{"compound": "ordered Mg0.75Hg0.25Se", "space_group": "No. 31", "system": "Bi_{Hg} defect, 1 in every 4 substituted", "method": "MACE-MPA-0 (machine-learned potential)", "energy of substitution [eV]": 0.64}
{"compound": "K2CaCdSb2", "space_group": "No. 115", "system": "Sn_{Sb} defect, 1 in every 8 substituted", "method": "mBEEF", "total spin moment per cell [μB]": 1, "maximum atom-resolved spin moment [μB]": 0.317}